Compound & Symmetry & System & Functional & Remark & Result \\
\hline
wurtzite gallium(III) nitride & P63mc, no. 186 & Be–F complex (Be(Ga)–F(N)), charge -1, C1 but nearly Cs symmetry, local vibrational mode: the 3rd highest of 4, in a phonon gap & r2SCAN & - & fraction of the mode's kinetic energy localized on the defect's Be atom 0.34; normalized kinetic energy distribution (KED) weight in the mode for a neighboring N atom 1.83 Å away from the defect's Be 0.23; fractional contribution to the mode's kinetic energy from the larger contributor of 2 nitrogen atoms 1.75 Å from the defect's beryllium 0.11; fraction of the mode's kinetic energy on an N atom 1.75 Å from the defect's Be (smaller fraction of 2 such atoms) 0.10; polar angle θ of the displacement relative to c (defect Be) 21 deg \\
zinc-blende indium(III) phosphide & - & Be–Si complex (Be(In)–Si(In)), charge 0, Cs symmetry, local vibrational mode: the 6th highest of 12 found about its light atoms & r2SCAN & further local modes may be missing; the cell may be too small & fraction of the mode's kinetic energy localized on the defect's Be atom 0.51; squared amplitude of the normalised mass-weighted eigenvector on a P atom 2.24 Å from the defect Be, larger of 2 such values 0.09; fraction of the mode's kinetic energy on a P atom 2.24 Å from the defect's Be atom (smaller fraction of 2 such atoms) 0.08; mode KE fraction on one P (2.33 Å from defect Si) 0.07; mode KE fraction on one P (2.31 Å from defect Be) 0.07; fraction of the mode's kinetic energy localized on the defect's Si atom 0.05 \\
zinc-blende gallium(III) arsenide & F-43m, no. 216 & B–H complex (B(Ga)–H(i)), charge +1, Cs symmetry, local vibrational mode: the 6th highest of 6, a bend or wag of H across its bonds to As and Ga & r2SCAN & the structure may be metastable in r2SCAN & fraction of the mode's kinetic energy localized on the defect's H atom 0.91; normalized kinetic energy distribution (KED) weight in the mode for a neighboring As atom 1.54 Å away from the defect's H 0.03; angular deviation from ⟨110⟩ of the motion of the hydrogen atom in the defect 0 deg \\
2H-aluminum nitride & - & Sc–N complex (Sc(Al)–N(i)), charge -3, Cs symmetry, local vibrational mode: the 2nd highest of 3, mostly of atoms other than the defect's N & r2SCAN & - & modal KE fraction (N neighbor, 2.32 Å from defect N) 0.72; fractional contribution to the mode kinetic energy from an Al atom in the neighbourhood of the defect 0.13; fraction of the mode's kinetic energy localized on the defect's N atom 0.08; modal KE fraction (N neighbor, 2.33 Å from defect N) 0.04 \\
4H-silicon carbide & P63mc, no. 186 & Mg–S complex (Mg(Si)–S(C)), 4H polytype, charge 0, C3v symmetry, local vibrational mode: the 2nd highest of 3, mostly of atoms other than the defect's Mg, 2-fold degenerate, in a phonon gap & r2SCAN & - & mode KE fraction on one C (2.60 Å from defect Mg) 0.43; fraction of the mode's kinetic energy on a C atom 2.02 Å from the defect's Mg atom (largest fraction among 3 such atoms) 0.08; mode KE fraction on one C at 2.02 Å from defect Mg (2nd highest of 3 values) 0.07; 3rd largest fractional contribution to the mode kinetic energy among the 3 C neighbors 2.02 Å away from the Mg of the defect 0.05; fraction of the mode's kinetic energy localized on the defect's Mg atom 0.05; normalised kinetic energy distribution (KED) weight of the Si atom contributing more to the mode out of 2 nearby 0.04 \\
m-hafnia & - & substitutional Li impurity at the Hf site, charge -1, C1 symmetry, local vibrational mode: the only one, mainly a stretch of O-O & r2SCAN & may lie within the host's longitudinal optical band & modal KE fraction (O neighbor, 1.49 Å from defect O) 0.51; fraction of the mode's kinetic energy localized on the defect's O atom 0.49 \\